* InGaZnO₄ in P2/m, No. 10, iron at an interstitial site (Feᵢ), ordered-cation model, at the energy minimum of the migration pathway: DFT-PBEsol (remark: the supercell may bias an open shell's anisotropy; not checked against measurements) minimum principal component of the elastic dipole tensor, charge state +3, Fermi level at the valence band maximum (positive for expansion) 9.3 eV, intermediate principal value of the force dipole tensor (elastic dipole, positive for dilation of the crystal) in the +3 charge state, EF at the valence band top 16.9 eV, largest principal value of the elastic dipole tensor in charge state +3 with the Fermi level at the VBM (positive for lattice expansion) 40.2 eV